{"compound": "sodium zinc gallium sulfide (NaZn2GaS4)", "space_group": "I-42m", "method": "r²SCAN", "Ga–S nearest-neighbor distance [Å]": 2.28, "Zn–S nearest-neighbor distance [Å]": 2.37, "Na–S nearest-neighbor distance [Å]": 2.63}
{"compound": "La3Rh4In7 intermetallic", "space_group": "C2/m", "method": "r²SCAN", "Rh–In nearest-neighbor distance [Å]": 2.67, "La–Rh nearest-neighbor distance [Å]": 3.02}
{"compound": "C14H15ClN2O2S", "space_group": "P-1", "method": "r2SCAN+rVV10", "H–N nearest-neighbor distance [Å]": 1.02, "C–H nearest-neighbor distance [Å]": 1.08, "C–O nearest-neighbor distance [Å]": 1.23, "C–N nearest-neighbor distance [Å]": 1.33, "shortest C–C bond length [Å]": 1.36, "C–S nearest-neighbor distance [Å]": 1.69}
{"compound": "nickel aluminum phosphide (Ni2AlP)", "space_group": "P2_1/c", "method": "r²SCAN", "Ni–P nearest-neighbor distance [Å]": 2.22, "Ni–Al nearest-neighbor distance [Å]": 2.38}